Simulation summary

| compound | space group | case | theory | remark | result |
|---|---|---|---|---|---|
| cubic ScTe2 | #205 | (110) slab | r2SCAN+rVV10 | perhaps lowered by a distortion | specific surface energy 0.3 J/m² |
| orthorhombic HfCuSi | #62 | (112) slab | r2SCAN | - | work function φ 4.3 eV |
| NiSe | R3m | (11-20) surface | r2SCAN | - | specific surface energy 0.6 J/m² |
| orthorhombic Co3Ni2Al4Si2 | #71 | - | r2SCAN | the magnetic order is undecided | maximum local magnetic moment 0.93 μB; μ0M 0.00 T; abs(P(EF)) 0.00 %; ferromagnetic stabilization energy relative to the lowest competing magnetic order -1 meV per magnetic atom |
| CaNi2Al3 | P6/mmm | - | r2SCAN | - | mass per unit volume 4.09 g/cm^3; signed distance to the hull of all other phases (positive above) 80 meV/atom; crystal binding energy relative to isolated atoms 4.17 eV atom⁻¹; electronic density of states at the Fermi level N(EF) 0.63 per eV per atom |
| tetragonal Mn2TiN3 | #123 | - | r2SCAN | - | atomic volume 9 Å3/atom |
| orthorhombic dinickel boride (Ni2B) | #64 | (112) slab, NM calculation | r2SCAN | - | specific surface energy 2.4 J/m² |
| tetragonal Co4AlN5 | #82 | - | r2SCAN | - | shear elastic modulus 52 GPa; modulus of elasticity in tension 139 GPa |
| trigonal Bi14GeTcAs8S12 | #156 | - | r2SCAN+rVV10 | - | shear elastic modulus 25 GPa; modulus of elasticity in tension 63 GPa |
| monoclinic MgHfTa2O8 | #15 | - | HSE06 | - | E_form -3.1 eV atom⁻¹ |
| cubic WCo6Al | #225 | interstitial H (H(i)) | r2SCAN | - | binding energy of a single interstitial H atom 0.06 eV; V(host + one H atom) − V(host) 0.7 Å3; change in total cell magnetisation on addition of one hydrogen atom 0.44 μB; net moment loss −ΔM on addition of one H atom -0.44 μB |
| tetragonal LaB2C2 | #127 | - | r2SCAN+rVV10 | - | mass per unit volume 5.31 g/cm^3; crystal binding energy relative to isolated atoms 6.99 eV atom⁻¹; electronic density of states at the Fermi level N(EF) 0.177 per eV per atom |
| orthorhombic francium oxide (Fr2O) | #62 | - | r2SCAN+rVV10 | - | E_form -1.1 eV atom⁻¹ |
| monoclinic Cd3In3As2PSe3 | #8 | - | r2SCAN | - | atomic volume 28 Å3/atom |
| monoclinic La2SbN | #15 | - | r2SCAN+rVV10 | - | shear elastic modulus 17 GPa; modulus of elasticity in tension 45 GPa |
| trigonal Fe2Co | #164 | (10-14) slab | r2SCAN | - | work function φ 4.2 eV |
| cubic MgTiPt6 | #225 | - | r2SCAN | - | bulk modulus B0 235 GPa |
| tetragonal SrCaY2Co2Ru2Si4 | #99 | - | r2SCAN | - | atomic volume 21 Å3/atom |
| triclinic Nd3Cu2Ti(PO4)(SO4)3(TeO3)4 | #1 | - | r2SCAN+U | - | E_form -2.1 eV atom⁻¹ |
| rhombohedral Ge3Te2O12 | #148 | - | HSE06 | - | atomic volume 14 Å3/atom |
| rhombohedral BaBON | #161 | - | HSE06 | - | atomic volume 15 Å3/atom |
| hexagonal ZnB6N6 | #189 | - | r2SCANh | - | atomic volume 11 Å3/atom |
| hexagonal Ca12RhCu11As12 | #189 | - | HSE06 | - | atomic volume 20 Å3/atom |
| orthorhombic Ti3IrO | #62 | (001) slab | r2SCAN | - | specific surface energy 2.1 J/m² |